rutile SnO2 in P42/mnm, Rh on Sn's site, charge 0, spin 1/2, about D2h symmetry, nucleus: Sn with 6 O at 2.06 to 2.07 Å, 4.76 Å from the atom with the most spin, mean of 4 alike by DD-PBE0 on HSE06 geometries (remark: the isotropic part lacks core polarization) → isotropic ¹¹⁹Sn hyperfine coupling constant A_iso 1.24 MHz, anisotropic ¹¹⁹Sn hyperfine coupling constant b (A∥ = a + 2b) -0.27 MHz
C (carbon) in Fd-3m, no. 227, pair made of a substitutional Sn impurity and a substitutional Mg impurity, charge -1, spin 1/2, about C1 symmetry, nucleus: Sn with 6 C at 1.99 to 2.31 Å and 1 Mg at 2.30 Å, part of the defect, 3.47 Å from the atom with the most spin by r2SCAN on HSE06 geometries (remark: the isotropic part lacks core polarization) → isotropic ¹¹⁹Sn hyperfine coupling constant A_iso -72.5 MHz, anisotropic ¹¹⁹Sn hyperfine coupling constant b (A∥ = a + 2b) -7.85 MHz
alpha-quartz silica, pair made of substitutional Sn on the Si site and substitutional P on the Si site, charge 0, spin 1/2, about C1 symmetry, nucleus: Sn with 4 O at 1.96 to 2.17 Å, part of the defect and with the most spin by PBEsol on HSE06 geometries (remark: the isotropic part lacks core polarization) → isotropic ¹¹⁹Sn hyperfine coupling constant A_iso -15518 MHz, anisotropic ¹¹⁹Sn hyperfine coupling constant b (A∥ = a + 2b) -175 MHz
β-gallium oxide in C2/m, no. 12, pair made of a vacant Ga site and substitutional Sn on the Ga site, charge -1, spin 1/2, on the Ga site with 4 O at a mean 1.84 Å and the Ga site with 4 O at a mean 1.84 Å, about Cs symmetry, nucleus: Sn with 6 O at 2.02 to 2.06 Å, part of the defect, 3.71 Å from the atom with the most spin by HSE (remark: this charge is never the stable one; the isotropic part lacks core polarization) → isotropic ¹¹⁹Sn hyperfine coupling constant A_iso 3.30 MHz, anisotropic ¹¹⁹Sn hyperfine coupling constant b (A∥ = a + 2b) -0.58 MHz